{"compound": "ordered Mg0.5Zn0.5O", "space_group": "Cm, monoclinic", "system": "(100)-plane biaxial strain: -1%", "method": "r²SCAN", "first-shell Zn bond distance (max.) [Å]": 1.985, "lattice strain Δd/d0 of the (100) planes [%]": 1.054}
{"compound": "Ti3NiSi4", "space_group": "Pm, monoclinic", "method": "PBEsol", "V/N [Å³/atom]": 13.7}